Calculated properties

Task: estimate the DFT-HSE06 result for BiGaPt2Hf2(110) in I-42d (4.5 Å slab).
Answer: vacuum work function 4.1 eV

Task: estimate the vdW-DF3-opt1 result for the (100) surface of ZrIrCu in Cmcm (8.4 Å film).
Answer: vacuum work function 4.6 eV

Q: What does DFT-PBEsol give for Sn2Mn3(10-11) in R-3m (8.9 Å slab) (remark: not the ground state; doubtful)?
A: The vacuum work function is 4.6 eV.

Q: What does DFT-PBEsol give for FeMnAs(110) in F-43m (5.7 Å slab) (remark: doubtful)?
A: The vacuum work function is 4.5 eV.

Task: estimate the HISS result for a sheet of Pd2Te2SeS in P3m1 (1 layer) (remark: doubtful).
Answer: vacuum work function 6.4 eV

Q: What does DFT (LDA) give for a sheet of VSn2S2Se4 in Cm (2 layers)?
A: The vacuum work function is 5.8 eV.

Task: estimate the HISS result for the (10-10) surface of CoPt2 in P-62m (18.9 Å film) (remark: doubtful).
Answer: vacuum work function 5.1 eV

Q: What does DFT-r2SCAN give for AlNi5(001) in Pmmn (9.9 Å slab)?
A: The vacuum work function is 4.2 eV.

Q: What does DFT-r2SCAN give for AlAuHf(11-20) in P63/mmc (4.4 Å slab)?
A: The vacuum work function is 4.5 eV.

Task: estimate the DFT-PBEsol result for Sn2Pd2La(010) in C2/m (10.2 Å slab).
Answer: vacuum work function 4.0 eV

Q: What does DFT-r2SCAN give for La2MgCa(110) in P4/mmm (11.3 Å slab)?
A: The vacuum work function is 2.9 eV.

Q: What does HSE12 give for the (010) surface of BaCu2Al in Pmmn (13.9 Å film)?
A: The vacuum work function is 3.3 eV.

Task: estimate the DFT-PBEsol result for a (110)-oriented slab of BiAu2Sr2 (approximately 14 Å thick, indexed in the unit cell of the ordered structure) (remark: doubtful).
Answer: vacuum work function 2.7 eV

Task: estimate the HSEsol result for GaNiPtSc(10-10) in P63mc (14.4 Å slab).
Answer: vacuum work function 4.0 eV

Q: What does DFT-HSE06 give for Cu2Ag5(100) in C2/m (9.5 Å slab)?
A: The vacuum work function is 4.1 eV.

Q: What does DFT-r2SCAN give for Ga2CrSb2(010) in Ibam (5.8 Å slab)?
A: The vacuum work function is 4.6 eV.

Task: estimate the DFT (LDA) result for PdCoZr4(101) in P4/mcc (8.2 Å slab).
Answer: vacuum work function 3.2 eV

Task: estimate the DFT-PBEsol result for a (0001)-oriented slab of La (around 15 Å in thickness).
Answer: vacuum work function 3.3 eV

Q: What does r2SCAN+SOC give for IrV2Ti(110) in Ama2 (5.9 Å slab)?
A: The vacuum work function is 4.0 eV.

Q: What does r2SCAN+D3(BJ)-ATM give for the (110) surface of BaSr3Zn2 in C2/m (12.8 Å film)?
A: The vacuum work function is 2.6 eV.

Task: estimate the MGGAC result for CuMoZr2(110) in P4/mmm (4.7 Å slab).
Answer: vacuum work function 4.0 eV

Q: What does DFT-PBEsol give for CuNiSc(110) in I4mm (4.5 Å slab)?
A: The vacuum work function is 3.3 eV.

Q: What does DFT-PBEsol give for Al2Ti(100) in Pmmn (7.7 Å slab)?
A: The vacuum work function is 3.8 eV.

Q: What does DFT-r2SCAN give for a C dopant on a H site (C_H) in a sheet of LuHCl (substituted fraction x = 1/8) (remark: doubtful)?
A: The vacuum work function is 3.8 eV.